Computed values

Calculations on a silicon dangling bond back-bonded to three silicon atoms near the interface of Al2O3 with Si(001) (0.9 Å into the Si from interface 1, the upper (001) face of Si against Al2O3, total charge 0, reaction: Si-H + NH3 → Si-NH2 + H2) with r²SCAN + transition-state theory with a kT/h prefactor (remark: one path at one site in one model; an end point may not be fully relaxed; more than one step, with one saddle converged; not checked against measurements) yield a log10 of the zero-point-corrected reverse rate per second (at 125 °C) of -5.7 and a log10 of the zero-point-corrected reverse rate per second (at 400 °C) of 2.1.

Calculations on a silicon dangling bond back-bonded to three silicon atoms near the interface of Si2N2O with Si(001) (1.0 Å into the Si from interface 2, total charge 0, reaction: Si• + H2O → Si-OH + H) with RPBE + transition-state theory with a kT/h prefactor (remark: one path at one site in one model; the bonds that change differ from those named; the released atom ends up bonded, not free; not checked against measurements) yield a log10 of the zero-point-corrected reverse rate per second (at 125 °C) of 1.3 and a log10 of the zero-point-corrected reverse rate per second (at 400 °C) of 6.3.

Calculations on an N vacancy near the interface of Si3N4 on the polar faces of Al0.25Ga0.75N (5.3 Å into the amorphous Si3N4 from interface 2, the N face, (000-1), of Al0.25Ga0.75N against Si3N4, total charge +2, reaction: H in the N vacancy → the vacancy + H on a nearby anion) with r²SCAN + transition-state theory with a kT/h prefactor (remark: one path at one site in one model; a route with other bond changes is lower; the products have a lower arrangement; not checked against measurements) yield a log10 of the zero-point-corrected reverse rate per second (at 125 °C) of -1.0 and a log10 of the zero-point-corrected reverse rate per second (at 400 °C) of 4.9.

With HISS + transition-state theory with a kT/h prefactor, we obtain for a Si dangling bond (backed by three Si, a model of the Pb1 centre) near the interface of SiO2 on Si(001) (model 2) (1.1 Å into the Si from interface 2, total charge +1, reaction: Si-H → H in one of that atom's back bonds) (remark: one path at one site in one model; the same calculation in HSE06 missed its lab check) a log10 of the zero-point-corrected reverse rate per second (at 125 °C) of 7.4 and a log10 of the zero-point-corrected reverse rate per second (at 400 °C) of 9.9.

With LC-ωPBE + transition-state theory with a kT/h prefactor, we obtain for a Si dangling bond (backed by two Si and one O) near the interface of HfO2 on Si(001) (0.6 Å into the Si from interface 2, the lower (001) face of Si against HfO2, total charge 0, reaction: Si• + H2O → Si-OH + H) (remark: one path at one site in one model; the released atom ends up bonded, not free; an end point may not be fully relaxed; more than one step, with one saddle converged; not checked against measurements) a log10 of the zero-point-corrected reverse rate per second (at 125 °C) of -5.8 and a log10 of the zero-point-corrected reverse rate per second (at 400 °C) of 2.1.

Calculations on an As DB (backed by 2 Ga) near the Al2O3/GaAs(001) interface (As-terminated GaAs) (0.7 Å into the GaAs from interface 1, the upper As-terminated (001) face of GaAs against Al2O3, total charge 0, reaction: As-H + H′2 → As-H′ + HH′) with HSE06 + transition-state theory with a kT/h prefactor (remark: one path at one site in one model; an end point may not be fully relaxed; more than one step, with one saddle converged; not checked against measurements) yield a log10 of the zero-point-corrected reverse rate per second (at 125 °C) of 0.2 and a log10 of the zero-point-corrected reverse rate per second (at 400 °C) of 5.7.

With HISS + transition-state theory with a kT/h prefactor, we obtain for a Ga dangling bond (backed by three N) near the interface of SiO2 on the polar faces of Al0.25Ga0.75N (0.6 Å into the Al0.25Ga0.75N from interface 1, the metal face, (0001), of Al0.25Ga0.75N against SiO2, total charge 0, reaction: among the atoms of Ga-H + HF, a step that breaks Ga-H and F-H and forms Al-F and H-H) (remark: one path at one site in one model; a more direct path may be much lower; an end point may not be fully relaxed; not checked against measurements) a log10 of the zero-point-corrected reverse rate per second (at 125 °C) of 6.3 and a log10 of the zero-point-corrected reverse rate per second (at 400 °C) of 9.3.

Calculations on an N vacancy near the interface of SiO2 on GaN(1-100) (3.3 Å into the GaN from interface 1, total charge +1, reaction: the N vacancy + H2 → 2 H on its cations) with HSE06 + transition-state theory with a kT/h prefactor (remark: one path at one site in one model; not checked against measurements) yield a log10 of the zero-point-corrected reverse rate per second (at 125 °C) of -2.1 and a log10 of the zero-point-corrected reverse rate per second (at 400 °C) of 4.2.

With r²SCAN + transition-state theory with a kT/h prefactor, we obtain for nitrogen vacancy near the Al2SiO5/GaN(0001) interface (4.1 Å into the GaN from interface 1, the Ga face, (0001), of GaN against Al2SiO5, total charge +1, reaction: the N vacancy + H2 → 2 H on its cations) (remark: one path at one site in one model; the H2 is bound to the site; more than one step, with one saddle converged; not checked against measurements) a log10 of the zero-point-corrected reverse rate per second (at 125 °C) of -9.9 and a log10 of the zero-point-corrected reverse rate per second (at 400 °C) of -0.3.

Calculations on near-interface oxygen vacancy in a-HfO2/a-SiO2, structural model 2 (5.3 Å into the amorphous SiO2 from interface 1, total charge 0, reaction: Si-Si + a free H atom → Si• + H-Si, or a bridge of H) with r²SCAN+rVV10 + transition-state theory with a kT/h prefactor (remark: one path at one site in one model; not checked against measurements) yield a log10 of the zero-point-corrected reverse rate per second (at 125 °C) of -7.7 and a log10 of the zero-point-corrected reverse rate per second (at 400 °C) of 0.9.

With r²SCAN+rVV10 + transition-state theory with a kT/h prefactor, we obtain for an As dangling bond (backed by two Ga and one In) near the interface of Al2O3 on In0.5Ga0.5As(110) (1.0 Å into the In0.5Ga0.5As from interface 1, the upper (110) face of In0.5Ga0.5As against Al2O3, total charge 0, reaction: among the atoms of As• + HF, a step that breaks As-H and forms As-H) (remark: one path at one site in one model; a more direct path may be much lower; not checked against measurements) a log10 of the zero-point-corrected reverse rate per second (at 125 °C) of -14.4 and a log10 of the zero-point-corrected reverse rate per second (at 400 °C) of -3.0.

With r²SCAN + transition-state theory with a kT/h prefactor, we obtain for a near-interface Ge dangling-bond defect backed by one Ge and two Si at SiO2 on relaxed Si0.75Ge0.25(001) (0.9 Å into the Si0.75Ge0.25 from interface 1, total charge 0, reaction: Ge• + HF → Ge-F + H) (remark: one path at one site in one model; the released atom ends up bonded, not free; the products have a lower arrangement; not checked against measurements) a log10 of the zero-point-corrected reverse rate per second (at 125 °C) of 3.2 and a log10 of the zero-point-corrected reverse rate per second (at 400 °C) of 7.4.

With HISS + transition-state theory with a kT/h prefactor, we obtain for a silicon dangling bond back-bonded to three oxygen atoms near the interface of SiO2 with Si0.5Ge0.5(001) coherently strained to Si (3.6 Å into the amorphous SiO2 from interface 2, total charge 0, reaction: Si-F + H2O → Si-OH + HF) (remark: one path at one site in one model; the products have a lower arrangement; not checked against measurements) a log10 of the zero-point-corrected reverse rate per second (at 125 °C) of 5.5 and a log10 of the zero-point-corrected reverse rate per second (at 400 °C) of 8.7.

With RPBE + transition-state theory with a kT/h prefactor, we obtain for a silicon dangling bond back-bonded to three silicon atoms near the interface of HfSiO4 with Si(001) (0.6 Å into the Si from interface 1, the upper (001) face of Si against HfSiO4, total charge 0, reaction: Si• + H2S → Si-SH + H) (remark: one path at one site in one model; a route with other bond changes is lower; the released atom ends up bonded, not free; an end point may not be fully relaxed; more than one step, with one saddle converged; not checked against measurements) a log10 of the zero-point-corrected reverse rate per second (at 125 °C) of 10.0 and a log10 of the zero-point-corrected reverse rate per second (at 400 °C) of 11.4.